r2SCAN on HSE06 geometries predicts that a hafnium–vacancy defect pair (Hf_Si–V_O) in α-quartz SiO2 [P3221, no. 154] (charge +1, spin 1/2, about C1 symmetry, nucleus: O with 2 Si at 1.58 to 1.64 Å, 1.58 Å from the atom with the most spin) (remark: this charge is never the stable one; in a test radical the isotropic part was over 25% off the all-electron value) has an a_iso(¹⁷O) of -38.2 MHz and a ¹⁷O anisotropic HFCC A_aniso (A∥ = A_iso + 2A_aniso) of -12.5 MHz.
PBEsol on HSE06 geometries predicts that a substitutional aluminum impurity at the hafnium site (Al_Hf) in monoclinic HfO2 (charge +1, spin 1, about C1 symmetry, nucleus: O with 1 Al at 1.99 Å and 3 Hf at 2.20 to 2.55 Å, 3.07 Å from the atom with the most spin) (remark: a lower, rearranged state exists) has an a_iso(¹⁷O) of -4.62 MHz, a ¹⁷O anisotropic HFCC A_aniso (A∥ = A_iso + 2A_aniso) of -6.83 MHz, a nuclear quadrupole coupling constant of ¹⁷O of -1.58 MHz and a Voronoi atomic spin population ρ of 0.091 electrons.